DFT results

| Formula | Space group | Case | Theory | Remark | Result |
|---|---|---|---|---|---|
| tetragonal silver silicide (Ag$_{4}$Si) | P$\bar{4}$2$_{1}$c | - | v2-sregTM | - | density of states within about 0.2 eV of the Fermi level 0.092 states/eV per atom |
| monoclinic zirconium niobium nitride (Zr$_{3}$Nb$_{2}$N$_{5}$) | C2/m | (100) surface plane, film thickness 13.8 Å | r2SCAN | - | density of states within about 0.2 eV of the Fermi level 0.401 states/eV per atom |
| tetragonal C1 N2 Nb1 Ti2 | I4mm | (100) surface plane, film thickness 6.1 Å | r2SCAN+D3(BJ)-ATM | - | density of states within about 0.2 eV of the Fermi level 0.493 states/eV per atom |
| PdAu | Pmma | - | HSE06 | - | density of states within about 0.2 eV of the Fermi level 0.363 states/eV per atom; mean Fermi velocity 5.936 10⁵ m/s |
| Y-Pt-Au-Zn compound Y$_{3}$Pt$_{2}$AuZn$_{3}$ | - | thin (10$\bar{1}$0)-oriented layer, with a thickness of about 13 Å | r2SCAN | - | density of states within about 0.2 eV of the Fermi level 0.658 states/eV per atom |
| monoclinic Ti-Pt-Zn compound TiPt$_{2}$Zn$_{2}$ | C2/m | (001) surface plane, film thickness 4.4 Å | BEEF-vdW | - | density of states within about 0.2 eV of the Fermi level 0.647 states/eV per atom |
| tetragonal Ni-Ag-Cu compound NiAgCu$_{2}$ | I4/mmm | (100) surface plane, film thickness 3.7 Å | TM | - | density of states within about 0.2 eV of the Fermi level 0.564 states/eV per atom |
| Mg5Zn4Al4 | I4/m | (101) surface, 3.8 Å film | HSE06 | doubtful | density of states within about 0.2 eV of the Fermi level 0.413 states/eV per atom |